DFT-LDA gives In4AsPN2 (No. 111) an energy of mixing from In4AsP3 and In4AsN3 in the P-43m structure of 58.84 meV/atom.